First-principles data

bare monoclinic ZrO2(001), etch step *ZrF3 + HF(g) → *ZrF3-F + H (on 1 F) (HF splitting its H-F bond; once the site has reacted with 3 HF), 1.07 nm² cell by rev-vdW-DF2//r2SCAN+rVV10 (remark: not checked against measurements; other bonds change too; the product isn't quite the equation's; the surface is metastable, as it has a lower form) → energy change on forming the product from the separated reactants -0.32 eV
amorphous In-Ga-Zn oxide (In:Ga:Zn = 2:3:1), O atom (bonded to 2 Ga; 1.59 Å from the defect) at interstitial H (charge +1; as a hydroxyl; nearest metals Ga at 2.5 Å, In at 2.6 Å, Zn at 2.7 Å, In at 2.8 Å and Ga at 2.8 Å) by LAK on r2SCAN geometries (remark: such values missed their lab check; a learned potential made the glass) → ¹⁷O quadrupole coupling constant (C_Q) 3.59 MHz
bond scission in Co(CO)3(NO)* to give Co(CO)2(NO)* and CO* on Si-terminated CoSi2(111) with a pre-existing Co adlayer of 5.4 atoms per nm², 1.12 nm² cell by optB88-vdW//rev-vdW-DF2 (remark: the same calculation in rev-vdW-DF2 missed its lab check on clean surfaces' barriers; no saddle was found on the path) → top of the proposed energy profile, with the gas-phase reactant as the zero of energy -2.78 eV
the reaction cyclo[C(CHO)CHCHCHCH]* + O* → cyclo[C(CO)CHCHCHCH]* + OH* on Ir(100) by r2SCAN+rVV10//rev-vdW-DF2 (remark: the same calculation in rev-vdW-DF2 missed its lab check) → E_a relative to separately adsorbed reactants 0.75 eV
F adsorbed on clean Si(111)-2×2 (adatom and rest-atom structure), 19.5 atoms/nm², 1.53 nm² cell by r2SCAN+rVV10 (remark: a rebuilt layer, which a real surface needn't reach; this method missed its lab check on level shifts) → E_VBM − E_vac for the upper half of the slab -6.91 eV, LUMO energy of the top half of the slab with respect to the vacuum level -5.19 eV
clean m-HfO2(-111), ligand transfer O* + COCl2 → O-COCl* + Cl*, which hands Cl to a top Hf atom (originally bonded to 6 O), 1.31 nm² cell by r2SCAN+rVV10 → ZPE contribution to the adsorption energy of the unreacted adsorbed state 0.03 eV, ΔE_ZPE for the reaction, from isolated reactants to product 0.08 eV
a-SiO2 terminated by OH at an areal density of 4.1 nm⁻², band of the twist of CH2 bonded to C and N (mixed with the umbrella of CH3 bonded to C; the higher in wavenumber of 2 such; one mode per cell) at the reacting site after the step O-H* + SiMe3(NEt2) → O-SiMe2(NEt2)* + CH4, 1.5 nm² cell by r2SCAN+rVV10 (remark: such values missed their lab check in r2SCAN+rVV10; one small patch, and a learned potential made the glass; the product may have lower forms) → vibrational frequency in the harmonic approximation 1381 cm-1
a Ga dangling bond (backed by three N) with added H near the interface of Si3N4 on the polar faces of GaN, 0.6 Å into the GaN from interface 1, the Ga face, (0001), of GaN against Si3N4 by HSE06 (remark: one site in one model; shallow levels aren't counted; a lower structure may be missing; a form with H as a separate proton is probably lower) → sole stable charge state within the GaN band gap 0.00 e
RhSi [Pnma, #62], vacancy-mediated migration of calcium, on Si's site, paired with a vacancy of Si, axes b < a < c, rich limits set by the pure elements or spontaneous vacancies, ignoring other compounds by RPBE on r2SCAN geometries (remark: the same calculation in r2SCAN missed its lab check; an upper bound; diffusion in real samples may be far faster) → diffusion activation energy at the equilibrium vacancy concentration under Rh-rich conditions 1.87 eV, diffusion activation energy at the equilibrium vacancy concentration under Si-rich conditions 3.45 eV
HfO2:Y,Mo (6.25 and 3.12 cat%, respectively) in the monoclinic P21/c phase, stress-free, one quasi-random Hf29Y2MoO64 cell by HSE06 on r2SCAN+rVV10 geometries (remark: not checked against measurements) → calculated E_g (counting any defect levels) 3.02 eV
amorphous Ga-Zn-O with Ga:Zn = 1:1, O atom (bonded to 3 Ga; 2.69 Å from the defect) at an O vacancy with one H 2.5 Å away (charge -1; as H on metal; the missing O was bonded to 1 Ga and 2 Zn; the metals nearest to the vacant site are Ga at 1.6 Å, Zn at 1.7 Å, Zn at 2.2 Å, Ga at 2.9 Å and Ga at 3.3 Å) by r2SCAN (remark: not checked against measurements; a learned potential made the glass; metals trap two of the electrons; without the cell's charged background, about 0.2 eV higher per unit of positive charge; with the core hole its sign may differ) → O 1s XPS binding energy shift (initial-state approximation) referenced to the mean of all O sites in the defect-free film -0.38 eV, initial-state O 1s core-level shift (CLS) from the same atom's binding energy in the pristine structure -0.16 eV
amorphous In-Ga-Zn oxide (In:Ga:Zn = 1:3:6), Zn atom (neighbours O at 1.95, 1.97 and 2.12 Å; H at 1.57 Å; nearest metal Zn at 2.79 Å; 1.57 Å from the defect) at interstitial H (charge -1; as H on metal; nearest metals Zn at 1.6 Å, Zn at 1.9 Å, Zn at 2.7 Å, Ga at 2.9 Å and Zn at 3.3 Å) by r2SCAN (remark: such values missed their lab check; a learned potential made the glass; usually not the lowest form at this charge; includes a lasting rearrangement of the glass) → ⁶⁷Zn NQCC (C_Q) 28.2 MHz, quadrupolar asymmetry parameter η_Q 0.68
amorphous 1:4:1 indium-gallium-zinc oxide, O atom (bonded to 3 Ga and 1 Zn at 1.85 to 2.07 Å), defect-free, quenched sample 7 by r2SCAN (remark: such values missed their lab check; a learned potential made the glass) → ¹⁷O quadrupole coupling constant (C_Q) -2.31 MHz, quadrupolar asymmetry parameter η_Q 0.72
amorphous form of GaF3, reaction Ga(HCOO)2* + F* → Ga vacancy + GaF(HCOO)2(g) at a top Ga atom (originally bonded to 5 F), 1.39 nm² cell by ωB97M-V//r2SCAN+rVV10 (remark: not checked against measurements; one site of one small amorphous model) → desorption energy of the volatile etch product 3.14 eV
amorphous SrTiO3, reaction Ti-O + H2 → Ti-H + H-O of one molecule with one Ti-O bond, at one 1.98 Å bond picked for a low transition state, with the attacked Ti bonded to 5 O, and the leaving O to 3 Ti and 1 Sr at angles of 96°, 107° and 156° to the bond by transition-state theory on r2SCAN+rVV10 (remark: not checked against measurements; a learned potential made the glass; other bonds change too; reducing the cations instead may be far more favourable; includes the molecule's move from another atom, where it may react more easily; the attacked bond doesn't fully break; no tunnelling or back reaction) → log10 of the frequency factor in s⁻¹ at 25 °C, zero-point term included 14.0, log10 of the frequency factor in s⁻¹ at 400 °C, zero-point term included 13.2, log10 of the frequency factor in s⁻¹ at 900 °C, zero-point term included 13.0
polar orthorhombic (Pca21) ZrO2 with La on 6.25% of the cation sites and compensating vacancies on 1.56% of the O sites, clamped to the polar phase's (001) plane at +2% biaxial strain, in its own lowest orientation, one quasi-random Zr30La2O63 cell by HSE06 on r2SCAN+rVV10 geometries (remark: not checked against measurements) → energy of the highest filled state with respect to the polar Pca2_1 film's, with the anions as the alignment reference -0.01 eV, conduction band minimum relative to that of the polar Pca21 film (aligned at the anions) 0.08 eV
alpha-Al2O3 [R-3c], interstitial Cu, net spin 1 μB at charge 0 and 0 μB at charge -1, in a metastable form at charge -1 by r2SCAN + one-dimensional multiphonon theory with HSE06 coupling (remark: one charge is never the lowest (negative U); from an extrapolated curve; such values missed their lab check badly, and real capture can be far faster) → σ_n (direct multiphonon, 300 K, q = 0) 2.1e-14 cm²
Si2CN4 [Aea2, #41], scandium on the carbon site (Sc_C) by r2SCAN (remark: this charge state isn't settled) → nearest-neighbor Sc-N distance (charge state 0) 1.91 Å, Sc displacement from the ideal lattice site, charge state 0 1.57 Å, nearest-neighbor Sc-N distance (charge state -1) 1.85 Å, Sc displacement from the ideal lattice site, charge state -1 1.70 Å, nearest-neighbor Sc-N distance (charge state -2) 1.88 Å, Sc displacement from the ideal lattice site, charge state -2 1.64 Å
hydrogenated amorphous silicon, with 10% H (modelled as H12Si108), one Kr atom, at one cell's bottleneck, in a ring of 11 Si atoms, centred 0.69 Å from the nearest atom of the undisturbed glass, closest contact Kr to H 2.38 Å by transition-state theory on r2SCAN+rVV10 (remark: not checked against measurements; a learned potential made the glass; uncertain by an order of magnitude or more; a real film may be far more permeable) → log10 of that cell's dilute-gas permeability in mol/(m s Pa) at 25 °C -77.4, log10 of that cell's dilute-gas permeability in mol/(m s Pa) at 200 °C -54.1, log10 of that cell's dilute-gas permeability in mol/(m s Pa) at 400 °C -42.4
H at an interstitial site in amorphous In-Si oxide (In:Si = 14:1 at. ratio), 152-atom sample no. 1 by r2SCAN (remark: a learned potential made the glass; not checked against measurements; the RPA puts such levels lower in energy) → conduction band minimum minus the (+1/-1) transition level from the lowest formation energy over sites in each charge state (only the hydride included for -1) -1.39 eV, (+1/-1) charge transition level below the conduction band minimum, between the most stable site of each charge state -1.39 eV
decomposition of adsorbed Al(CH3CH(CH2)CH3)F to surface-bound Al(CH3CH(CH2)CH3) and an adsorbed fluorine atom on the Al/Ru-terminated (110) surface of RuAl by r2SCAN+rVV10//rev-vdW-DF2 (remark: the same calculation in rev-vdW-DF2 missed its lab check; the slab's lower magnetic state isn't used; the top lies below the separated reactants or products) → forward activation barrier from the adsorbed reactant 0.61 eV
Mo2C [Pbcn, #60], vacancy-mediated migration of rhodium, on Mo's site, paired with a vacancy of Mo, axes a < c < b by PBEsol on r2SCAN geometries (remark: the same calculation in r2SCAN missed its lab check) → extrinsic diffusion activation energy (fixed vacancy concentration) 2.46 eV
GaN [P6_3mc, #186], interstitial Li atom at an edge-type threading dislocation (a-type), Burgers vector 1/3⟨11-20⟩, line along [0001], glide plane (1-100), core structure: 8 ring, one defect per 10.4 Å of line by r2SCAN (remark: this method missed its lab check in Si; the clean core has a lower form, which was corrected for; the core shifts or is rebuilt, so it depends on the defects' spacing) → E_b to the dislocation (E_b > 0 attractive), E_F − E_VBM = 0.5 eV 2.19 eV, E_b to the dislocation (E_b > 0 attractive), E_F − E_VBM = 2.03 eV 3.02 eV
a single W adatom on Al(111) with Zn in a quarter of its top layer by RPBE (remark: not checked against measurements; the adatom is metastable, as it's lower once it enters or rearranges the surface; it may sink or react before it hops; the adatom is partly embedded, or the surface buckles under it; functionals disagree on its spin; the added element's arrangement is assumed) → surface migration energy by the hopping mechanism, easiest direction 1.008 eV, E_exch, barrier for swapping with a top-layer atom 0.461 eV
Si vacancy near the interface between SiO2 and relaxed Si0.5Ge0.5(001), 8.9 Å into the Si0.5Ge0.5 from interface 2, at a site bonded to 2 Ge + 2 Si, Fermi level at the VBM of Si0.5Ge0.5, against Si by HISS (remark: one site in one model; not converged with the cell's size; not checked against measurements) → E_form(q = -1) 4.89 eV
amorphous Al2O3 film on amorphous InGaZn4O7, O atom (bonded to 2 Al at 1.85 to 1.98 Å and 2 Zn at 2.03 to 2.05 Å; 2.2 Å from the defect's centre; 0.3 Å into the amorphous Al2O3 from the interface) at an O vacancy (charge +2; 0.1 Å into the amorphous Al2O3 from the interface) in a stack by PBEsol ΔSCF on HSE06 geometries (remark: atoms' shifts narrowly missed their lab check; one small model of the interface; includes a wider rearrangement of the stack) → E_B − ⟨E_B⟩ for O 1s (average taken inside the amorphous Al2O3 without the defect) 0.31 eV, initial-state (IS) core-level shift ΔE_IS of O 1s, with the mean binding energy inside the defect-free amorphous Al2O3 taken as zero 1.06 eV, O 1s final-state shift, referenced to the mean peak position in the interior of the pristine amorphous Al2O3 -0.75 eV
amorphous HfO2 between Ti3AlC(001) electrodes, Al atom (bonded to 1 N at 1.84 Å and 7 Ti at 2.79 to 3.17 Å; bonded to the added N; in the electrode's outer plane) at N on O's site (1.6 Å into the amorphous HfO2 from the electrode's outer plane) in a stack by PBEsol ΔSCF on r2SCAN geometries (remark: atoms' shifts narrowly missed their lab check; one small model of the interface; the stack's own moments are left out; the frozen core made Al's shifts 12% off in test molecules) → XPS binding-energy shift of Al 2p from the same atom's defect-free value -0.39 eV, initial-state contribution to the Al 2p core-level shift relative to the same atom without the defect -0.41 eV, final-state relaxation contribution to the Al 2p BE shift vs. the same atom with no defect 0.02 eV
added chlorine atom in amorphous Ru72B28, in one cell, at the highest saddle of the easiest endless path, with nearby atoms Ru 2.16, Ru 2.16, Ru 2.19, Ru 2.67 Å away, without zero-point energy by r2SCAN (remark: not checked against measurements; one hop may have a higher saddle; for H in metallic glasses such barriers are mostly above the measured ones; a learned potential made the glass) → overall activation barrier per atom for permeation from Cl2 in the gas phase 4.58 eV
TaSi2 [P6_222, #180], P_i migration, on the way P takes a site of Si and pushes that atom out, at the highest saddle for diffusion in three dimensions, P next to 4 Si and 3 Ta, host Si displaced off the lattice sites by r2SCAN → q_Bader(P) -2.04 e, P Bader volume 16.6 Å³
a single Al adatom on W(100) by transition-state theory on RPBE with r2SCAN+rVV10's prefactor (remark: the same calculation in r2SCAN+rVV10 missed its lab check on barriers; the prefactor is assumed, and may be tenfold off) → exchange frequency per pathway with a surface atom at 25 °C 3.3e-17 s⁻¹, exchange frequency per pathway with a surface atom at 100 °C 2.7e-11 s⁻¹, exchange frequency per pathway with a surface atom at 250 °C 0.00015 s⁻¹, exchange frequency per pathway with a surface atom at 400 °C 0.81 s⁻¹
clean Mo(110), gain peak (mostly the antisymmetric deformation of CH3 bonded to three Mo) in the infrared difference spectrum (after less before, reacting groups only, field normal to the surface, 20 cm-1 line width) of the step GaMe3 → GaMe2* + Me*, 1.1 nm² cell by r2SCAN+rVV10 (remark: not checked against measurements; the product may have lower forms) → increase in I_IR per cell, reported as one line of the same peak amplitude 3.7 km/mol
interstitial B at the coincidence interface of B20 CoSi(001) with two sheets of graphene, one solute atom per 0.77 nm², matched at 4:15 surface cells, rotated by 15°, graphene strained by 0.8% and -3% by r2SCAN+rVV10 (remark: not checked against measurements; an idealized interface, with no sites tried inside the graphene; r2SCAN probably overstates its magnetism; may not be fully relaxed; the host has moments that may be an artifact; the interface was relaxed in a higher electronic state) → minimum segregation energy over all sites, referenced to an interstitial site in bulk CoSi (negative = attractive) -1.48 eV